With transition-state theory on r²SCAN+rVV10, we obtain for the reaction O-[C3H9Si]* + MoO2Cl2 → O-MoO2Cl* + [C3H9Si]Cl at a full inhibitor layer of (dimethylamino)trimethylsilane (bound by SiMe3(NMe2) + H* → SiC3H9* + C2H7N; 2.8 per nm²), less one molecule per cell, on a-SiO2 (4.1 OH/nm²) (1.45 nm² cell, gas at 10 Pa) (remark: not checked against measurements; one patch of a glass that a learned potential made; the slab has a lower form; with estimated vibrations) a log10(r_net / s⁻¹) per site at 250 °C, competing reactions neglected of -9.2, a log10(r_net / s⁻¹) per site at 400 °C, competing reactions neglected of -7.2 and a log10(r_net / s⁻¹) per site at 550 °C, competing reactions neglected of -5.9.
Calculations on the reaction Ru(cymene)(chd) → Ru(cymene)* + chd* (Ru(cymene)(chd) = (1,3-cyclohexadiene)(p-cymene)ruthenium) at a full inhibitor layer of acetylacetone (enol) (bound by Hacac → C5H7O2* + ½ H2; 2.5 per nm²) on clean (0001) surface of ruthenium (1.57 nm² cell, gas at 10 Pa) with transition-state theory on r²SCAN+rVV10 (remark: not checked against measurements; from a constrained structure, not a true saddle; its electronic state is in doubt; the final products' energy is unknown; the inhibitors move aside, over an unknown barrier; with estimated vibrations) yield a log10(r_net / s⁻¹) per site at 150 °C, competing reactions neglected of -33.6, a log10(r_net / s⁻¹) per site at 250 °C, competing reactions neglected of -27.7 and a log10(r_net / s⁻¹) per site at 350 °C, competing reactions neglected of -23.7.
With transition-state theory on ωB97M-V//r²SCAN+rVV10, we obtain for the reaction O-H* + MoO2Cl2 → O-MoOCl2(OH)* at a full inhibitor layer of ethanol (bound by EtOH + OH* → C2H5O* + H2O; 4.7 per nm²), less one molecule per cell, on a-Ta2O5 (4.7 OH/nm²) (1.27 nm² cell, gas at 10 Pa) (remark: not checked against measurements; one patch of a glass that a learned potential made; the product can fall back, so it assumes a further step that takes 1 s; the slab has a lower form; with estimated vibrations) a log10(r_net / s⁻¹) per site at 250 °C, competing reactions neglected of -8.8, a log10(r_net / s⁻¹) per site at 400 °C, competing reactions neglected of -10.0 and a log10(r_net / s⁻¹) per site at 550 °C, competing reactions neglected of -10.6.
With transition-state theory on optB88-vdW//r²SCAN+rVV10, we obtain for the reaction Hf(NMe2)4 → C8H23HfN4* + H* (by C-H scission, on the surface's metal atoms; Hf(NMe2)4 = tetrakis(dimethylamido)hafnium) on (2×1)-O/W(110) with 1/2 ML of O at 3-fold sites (1.13 nm² cell, gas at 10 Pa) (remark: r2SCAN+rVV10 missed its lab check on sticking probabilities; assumes that the H is carried off; the adsorbed molecule has a nearly broken bond; with estimated vibrations) a log10(r_net / s⁻¹) per site at 150 °C, competing reactions neglected of 4.1, a log10(r_net / s⁻¹) per site at 250 °C, competing reactions neglected of 4.1, a log10(r_net / s⁻¹) per site at 350 °C, competing reactions neglected of 4.0 and a log10(r_net / s⁻¹) per site at 450 °C, competing reactions neglected of 4.0.
With transition-state theory on optB88-vdW//r²SCAN+rVV10, we obtain for the reaction MoCl5 → MoCl4* + Cl* at a full inhibitor layer of butylsilane (bound by SiH3(nBu) + H* → SiC4H11* + H2; 2.7 per nm²) on a-Al2O3 (7.2 OH/nm²) (1.11 nm² cell, gas at 10 Pa) (remark: not checked against measurements; an unconfirmed saddle; one patch of a glass that a learned potential made; the product can fall back, so it assumes a further step that takes 1 s; the slab has a lower form; with estimated vibrations) a log10(r_net / s⁻¹) per site at 250 °C, competing reactions neglected of -7.4, a log10(r_net / s⁻¹) per site at 400 °C, competing reactions neglected of -8.9 and a log10(r_net / s⁻¹) per site at 550 °C, competing reactions neglected of -9.7.
With transition-state theory on optB88-vdW//r²SCAN+rVV10, we obtain for the reaction N-H* + SiCl4 → N-SiCl3* + HCl on amorphous Si3N4 surface with 4.3 NH2 nm⁻² and 4.3 NH nm⁻² (1.16 nm² cell, gas at 10 Pa) (remark: r2SCAN+rVV10 missed its lab check on sticking probabilities; includes a surface proton's move; its edge-sharing tetrahedra may be unusually reactive; one patch of a glass that a learned potential made; the adsorbed by-product has given its proton to another atom; the slab has a lower form) a log10(r_net / s⁻¹) per site at 150 °C, competing reactions neglected of 4.2, a log10(r_net / s⁻¹) per site at 250 °C, competing reactions neglected of 3.9, a log10(r_net / s⁻¹) per site at 350 °C, competing reactions neglected of 3.5 and a log10(r_net / s⁻¹) per site at 450 °C, competing reactions neglected of 3.1.
Calculations on the reaction Hf(NEtMe)4 → Hf(NEtMe)3* + NEtMe* (Hf(NEtMe)4 = tetrakis(ethylmethylamido)hafnium) on clean (100) surface of copper (1.01 nm² cell, gas at 10 Pa) with transition-state theory on optB88-vdW//r²SCAN+rVV10 (remark: r2SCAN+rVV10 missed its lab check on sticking probabilities; crowded by its periodic images; the product can fall back, so it assumes a further step that takes 1 s) yield a log10(r_net / s⁻¹) per site at 150 °C, competing reactions neglected of 3.9, a log10(r_net / s⁻¹) per site at 250 °C, competing reactions neglected of 2.0, a log10(r_net / s⁻¹) per site at 350 °C, competing reactions neglected of -1.1 and a log10(r_net / s⁻¹) per site at 450 °C, competing reactions neglected of -3.4.
With transition-state theory on rev-vdW-DF2//r²SCAN+rVV10, we obtain for the reaction Mo(CO)6 → Mo(CO)5* + CO* at a full inhibitor layer of butanethiol (bound by BuSH → C4H9S* + ½ H2; 5.9 per nm²) on clean (110) surface of molybdenum (1.54 nm² cell, gas at 10 Pa) (remark: not checked against measurements; a higher saddle may lie on the way; from a constrained structure, not a true saddle; other bonds change too; the inhibitors move aside, over an unknown barrier; the top may be a constrained point on the way into the layer; with estimated vibrations) a log10(r_net / s⁻¹) per site at 150 °C, competing reactions neglected of -22.6, a log10(r_net / s⁻¹) per site at 250 °C, competing reactions neglected of -18.7 and a log10(r_net / s⁻¹) per site at 350 °C, competing reactions neglected of -16.0.
With transition-state theory on rev-vdW-DF2//r²SCAN+rVV10, we obtain for the reaction O-H* + Ru(tmm)(CO)3 → O-Ru(CO)3(tmm·H)* (Ru(tmm)(CO)3 = tricarbonyl(trimethylenemethane)ruthenium) at a full inhibitor layer of butylphosphonic acid (bound by BuPO3H2 + OH* → PC4H10O3* + H2O; 3.4 per nm²), less one molecule per cell, on a-TiO2 (4.1 OH/nm²) (1.46 nm² cell, gas at 10 Pa) (remark: not checked against measurements; a higher saddle may lie on the way; a lower path may exist; from a constrained structure, not a true saddle; one patch of a glass that a learned potential made; the product can fall back, so it assumes a further step that takes 1 s; the reference layer relaxed to a lower form; with estimated vibrations) a log10(r_net / s⁻¹) per site at 150 °C, competing reactions neglected of -29.9, a log10(r_net / s⁻¹) per site at 250 °C, competing reactions neglected of -26.9 and a log10(r_net / s⁻¹) per site at 350 °C, competing reactions neglected of -24.8.
Calculations on the reaction hexyne → C6H10* (in which its C bonds to the surface's O; hexyne = 3-hexyne) on a-MoO3 surface (4.1 OH nm⁻²) representing the native oxide of molybdenum (1.46 nm² cell, gas at 10 Pa) with transition-state theory on HSE06-D3(BJ)//r²SCAN+rVV10 (remark: r2SCAN+rVV10 missed its lab check on sticking probabilities; one patch of a glass that a learned potential made; the path was followed in a higher electronic state; with estimated vibrations) yield a log10(r_net / s⁻¹) per site at 150 °C, competing reactions neglected of -9.3, a log10(r_net / s⁻¹) per site at 250 °C, competing reactions neglected of -7.7, a log10(r_net / s⁻¹) per site at 350 °C, competing reactions neglected of -6.5 and a log10(r_net / s⁻¹) per site at 450 °C, competing reactions neglected of -5.7.
With transition-state theory on optB88-vdW//r²SCAN+rVV10, we obtain for the reaction O-[C4H12NSi]* + Hf(OtBu)4 → O-Hf(OtBu)3* + [C4H12NSi]OtBu (Hf(OtBu)4 = tetrakis(tert-butoxo)hafnium) at a full inhibitor layer of bis(dimethylamino)dimethylsilane (bound by SiMe2(NMe2)2 + H* → SiC4H12N* + C2H7N; 1.7 per nm²), less one molecule per cell, on amorphous HfO2 with 6.7 OH per nm² (1.19 nm² cell, gas at 10 Pa) (remark: not checked against measurements; crowded by its periodic images; from a constrained structure, not a true saddle; one patch of a glass that a learned potential made; with estimated vibrations) a log10(r_net / s⁻¹) per site at 150 °C, competing reactions neglected of -7.0, a log10(r_net / s⁻¹) per site at 250 °C, competing reactions neglected of -4.2 and a log10(r_net / s⁻¹) per site at 350 °C, competing reactions neglected of -4.6.
Calculations on the reaction O-H* + Ru(tmm)(CO)3 → O-Ru(CO)3(tmm·H)* (Ru(tmm)(CO)3 = tricarbonyl(trimethylenemethane)ruthenium) at a full inhibitor layer of acetic acid (bound by AcOH + OH* → C2H3O2* + H2O; 3.4 per nm²) on amorphous WO3 slab with a surface OH density of 4.1 per nm², modeling the native oxide on tungsten (1.46 nm² cell, gas at 10 Pa) with transition-state theory on HSE06-D3(BJ)//r²SCAN+rVV10 (remark: not checked against measurements; an unconfirmed saddle; one patch of a glass that a learned potential made; the product can fall back, so it assumes a further step that takes 1 s; with estimated vibrations) yield a log10(r_net / s⁻¹) per site at 150 °C, competing reactions neglected of -20.9, a log10(r_net / s⁻¹) per site at 250 °C, competing reactions neglected of -19.6 and a log10(r_net / s⁻¹) per site at 350 °C, competing reactions neglected of -18.7.
Calculations on the reaction O-H* + MoCl5 → O-MoCl4* + HCl at a full inhibitor layer of trimethoxy(propyl)silane (bound by Si(nPr)(OMe)3 + H* → SiC5H13O2* + CH4O; 2.3 per nm²) on hydroxylated m-ZrO2(-111) with 4.5 bridging OH/nm² (1.33 nm² cell, gas at 10 Pa) with transition-state theory on HSE06-D3(BJ)//r²SCAN+rVV10 (remark: not checked against measurements; a higher saddle may lie on the way; a product has no bond to the surface, and might desorb; a surface atom is drawn up, over an unknown barrier; from a constrained structure, not a true saddle; other bonds change too; with estimated vibrations) yield a log10(r_net / s⁻¹) per site at 250 °C, competing reactions neglected of -23.5, a log10(r_net / s⁻¹) per site at 400 °C, competing reactions neglected of -18.3 and a log10(r_net / s⁻¹) per site at 550 °C, competing reactions neglected of -15.0.